Simulation summary

benzotriazole adsorbed on β-Si3N4(0001) with 6.0 F and 6.0 NH per nm², molecular adsorbate, areal density 0.67 nm⁻² by r2SCAN+rVV10 → sum of the net atomic Bader charges over the adsorbate 0.05 e, adsorbate-induced shift of the vacuum level -0.66 eV
hydroxylated wurtzite ZnO(0001), with 5.6 bridging OH per nm², Ga atom (in C4H10Ga; bonded to 2 C, and to 2 O of the surface) of the adsorbed product of the step O-H* + GaEt3 → O-GaEt2* + C2H6, coverage 0.92 per nm² by r2SCAN ΔSCF on r2SCAN+rVV10 geometries (remark: its lab check passed, but had no case like this; the slab has an unscreened polarization field; the slab's own field lowers the top's lines by roughly 0.2 eV against the substrate's; its calibration, in a metal, may not carry over; the product may have lower forms) → Ga 2p3/2 XPS binding energy referred to the vacuum level of the surface before adsorption and calibrated to a single measured peak 1119.60 eV
RuF4 adsorbed on Al-terminated RuAl(100) precovered with 7.4 C per nm², 1.07 nm² cell by rev-vdW-DF2 (remark: this method missed its lab check on clean surfaces; the surface itself rearranges; the layer rearranges into a lower form than its reference; the layer has a lower arrangement that the search missed; the search may have missed a lower arrangement of the layer) → adsorption energy E_ads (negative = bound) -6.97 eV, shift in adsorption energy vs. the clean surface (positive if weaker) 1.41 eV
amorphous WO3 surface bearing 4.1 OH groups per square nanometer, a model of the native oxide on W metal, reaction MoO2(acac)2 → MoO2(acac)* + acac* (MoO2(acac)2 = bis(acetylacetonato)dioxomolybdenum), lateral cell area: 1.46 nm² by r2SCAN+rVV10 (remark: this method missed its lab check on barriers; from a constrained structure, not a true saddle; one patch of a glass that a learned potential made) → activation barrier from the adsorbed state 1.66 eV, ΔETS (vs. separated reactants) 0.15 eV
a-Al2O3 with an OH site density of 7.2 sites/nm², reaction MoCl5 → MoCl4* + Cl* at a full inhibitor layer of 1,3-diisopropylimidazol-2-ylidene (bound by IiPr → IiPr*; 0.9 per nm²), lateral cell area: 1.11 nm² by HSE06-D3(BJ)//r2SCAN+rVV10 (remark: not checked against measurements; from a constrained structure, not a true saddle; one patch of a glass that a learned potential made; the slab has a lower form) → ΔETS (vs. separated reactants) -1.21 eV, activation barrier from the adsorbed state 0.96 eV, ΔETS = ETS(with inhibitor) − ETS(without inhibitor), best site on each surface 0.75 eV
the reaction Ru(Me-amd)2(CO)2(g) + 2 Al(CH3)3(g) → Ru(s) + 2 Al(Me-amd)(CH3)2(g) + C2H6(g) + 2 CO(g), Me-amd: N,N'-dimethylacetamidinate by rev-vdW-DF2 (remark: this method missed its lab check, putting depositions too far uphill) → reaction energy (electronic) -1.77 eV, Gibbs free energy of reaction at 200 °C and 1 bar partial pressure of each gas -2.93 eV, Gibbs free energy of reaction at 300 °C and 1 bar partial pressure of each gas -3.17 eV, Gibbs free energy of reaction at 400 °C and 1 bar partial pressure of each gas -3.40 eV
step Si2H6* + F* → SiH3SiH2* + HF* on NbSi2(10-12) with Si termination by harmonic transition-state theory on optB88-vdW//rev-vdW-DF2 (remark: the same calculation in rev-vdW-DF2 missed its lab check on barriers) → log10 of the site-normalized forward rate constant in s⁻¹ at unit coverages, 200 °C -2.6, log10 of the site-normalized forward rate constant in s⁻¹ at unit coverages, 300 °C 0.3, log10 of the site-normalized forward rate constant in s⁻¹ at unit coverages, 400 °C 2.3, 300 °C reverse rate constant per site at unit coverages, log10(k/s⁻¹) 6.5
(0001)-oriented 4H-SiC in which every outermost silicon atom carries one hydrogen atom, etch step (*C)3SiH + CF3(g) → (*C)3Si• + CHF3(g) (CF3• taking H), periodic slab with a lateral area of 0.98 nm² by rev-vdW-DF2//r2SCAN+rVV10 (remark: r2SCAN+rVV10 missed its lab check on barriers; on the hexagonally stacked one of this polytype's two terraces; semilocal DFT tends to lower or remove radicals' barriers) → activation energy from the adsorbed state 0.03 eV, transition state energy ETS referenced to the free reactants -0.13 eV, reverse barrier height measured from the adsorbed product state 0.79 eV, overall barrier height (greatest energy of any state above any preceding one, desorption steps included) 0.15 eV
bare TiN(100), surface Ti atom (bonded to 5 N and H; 0.1 Å below the adsorbate-free surface's top heavy atom) beside intact adsorbed SiHCl3, coverage 0.86 per nm² by r2SCAN ΔSCF on r2SCAN+rVV10 geometries (remark: its lab check passed, but had no case like this; its calibration, in a metal, may not carry over; at best metastable, as a reacted form is lower) → Ti 2p3/2 binding energy (referenced to the Fermi level, calibrated to one measured line) 454.71 eV
HfO2 (polar orthorhombic, No. 29) doped with La and Ta on 3.12% and 3.12% of the cation sites respectively, 0 GPa, one Hf30LaTaO64 quasirandom supercell, spatially uniform +P to −P switching, cross-plane oxygen motion through Pbcm by r2SCAN+rVV10 (remark: this method missed its lab check; real films switch at far lower fields) → intrinsic Ec from the steepest slope of the path (forward) 17.8 MV/cm, Ec,int from the path's maximum slope, backward direction 18.5 MV/cm
the reaction Ta(NH3)Br3* → TaBr3* + NH3* on N-terminated ε-TaN(10-11) by rev-vdW-DF2 → Ta-N bond length in the transition state (breaking bond) 3.35 Å, absolute value of the transition-state imaginary frequency, frozen slab 187 cm-1, q_Bader(ads) at the TS -0.25 e, ZPE correction to Ea,fwd -0.07 eV
intermetallic Al3Lu [Pm-3m], vacancy-mediated Lu self-diffusion jump, migration path of 4.16 Å, initial-to-final site vector (1, 0, 0) in crystal coordinates by PBEsol (remark: not checked against measurements; another atom leaves its site on the way) → energy barrier Eb 4.58 eV
amorphous In-Ga-Zn-O (In:Ga:Zn = 4:2:3), In atom (bonded to 5 O at 2.07 to 2.23 Å), defect-free quenched configuration #1 by HSE06 on r2SCAN geometries (remark: such values missed their lab check, which had only other elements; a learned potential made the glass) → ¹¹⁵In NMR quadrupolar coupling parameter C_Q 199 MHz
wurtzite-structure GaN with an overall cation-site Sc fraction of 16.7% and the dopants placed only in every other basal plane, Ga40Sc8N48 cell at its equilibrium lattice parameters by PBEsol (remark: not checked against measurements) → static dielectric constant in the c-plane, strain-clamped 10.82, ε∥(0) for E ∥ c at fixed strain 12.11
TiO2 in the anatase structure with Ti-site substitution of 3 Te per 8 f.u., single SQS, relaxed to zero stress by HSE06 on r2SCAN+rVV10 geometries (remark: the same calculation in r2SCAN+rVV10 missed its lab check; the anatase cell is partly reconstructed; these methods wrongly put other TiO2 phases below rutile) → E_rel (rutile reference) -74.4 meV per formula unit
low-density a-InGaZnO4 (ρ = 4.75 g/cm³), In atom (bonded to 5 O at 2.10 to 2.15 Å), defect-free quenched configuration #2 by r2SCAN with semicore states (remark: such values missed their lab check, which had only other elements; a learned potential made the glass) → ¹¹⁵In NMR quadrupolar coupling parameter C_Q 174 MHz